First-principles data

| Formula | Space group | System | Functional | Remark | Result |
|---|---|---|---|---|---|
| Ti3TaGa2C2 | P3m1 | (11-20) surface, 7.6 Å film | DFT (PBEsol) | - | γ_surf 2.8 J/m² |
| orthorhombic LaIrPtGa2 | Cmme | Cu at the Pt position, 1 in 6 | DFT (PBEsol) | - | substitutional energy 1.5 eV |
| monoclinic MgZn3O4(010) | P21/m | 7.5 Å film | rigid-ion Morse (force field) | - | γ_surf 2.0 J/m² |
| monoclinic Hf2STe3 | C2/m | free-standing 2D crystal, 2 layers | rVV10 | - | work function 4.9 eV |
| orthorhombic CaMg5Cu2(010) | Immm | 12.3 Å film | HSE06 hybrid DFT | - | work function 3.4 eV |
| orthorhombic Bi2Sb2SeTe5 | Imm2 | - | HSE06 hybrid DFT | - | density of states within about 0.4 eV of the Fermi energy 0.475 states/eV per atom |
| orthorhombic TlCdZrF7 | Cmcm | neutral F vacancy (site 4 of 4), 40-atom cell, from the pure elements | r2SCAN meta-GGA | doubtful: a label or description may not fit the structure that was computed | ΔEf 5.6 eV |
| ScRuIn | P-62m | - | DFT (PBEsol) | - | frequency of the lowest Γ-point optical mode (negative values denote imaginary frequencies) 62.98 cm^-1 |
| rhombohedral ThOHCl | R-3m | free-standing 2D crystal, 1 layer | r2SCAN meta-GGA | - | ionization potential 8.3 eV |
| hexagonal LaCuIn | P-62m | - | BEEF-vdW | doubtful: it includes the strain energy of another functional's geometry | formation energy from the elements -0.4 eV/atom |
| trigonal MgZn2P2(11-20) | P-3m1 | 7.8 Å film | r2SCAN meta-GGA | - | ionization potential 4.8 eV |
| monoclinic Cd7SSe2Te4 | Cm | neutral Cd vacancy (site 4 of 7), 28-atom cell | DFT-LDA | doubtful: the moment doesn't fit the electron count, so bands are partly filled on this k-mesh | computed largest eigenvalue gap in the neighborhood of the Fermi level 0.506 eV; computed occupied-unoccupied gap 0.000 eV |